A (21-31)-oriented surface of cesium terbium bromide Cs3Tb2Br9 in R-3c was studied in r2SCAN+rVV10, where its surface energy per unit area equals 0.2 J m⁻². the NiGa3(NO2)4(NO3)16(100) surface in P1 was studied in r2SCAN+rVV10 (remark: may be polar), where its surface energy per unit area equals 0.3 J m⁻².